DFT results

We ran HSE06 at r2SCAN's lattice on a complex of Si substituting for Hf and the O vacancy in monoclinic hafnium dioxide (P21/c) (charge 0, at a 3-fold site of O, C1 symmetry) and found that its interatomic distance d_Si–O from the defect Si, averaged over 2 adjacent O atoms is 1.711 Å.